First-principles data

HSE06 hybrid DFT gives antimony substituting for silicon (SbSi) in Nb4SiC2 (Cmcm, orthorhombic) (1 in 6) a density of electronic states g(E) within roughly 0.4 eV on either side of the Fermi level of 0.332 states/eV per atom.

r2SCAN meta-GGA predicts that a MnFeB2(010) slab (Amm2, orthorhombic) (8.7 Å film) has a γ_surf of 3.29 J m⁻².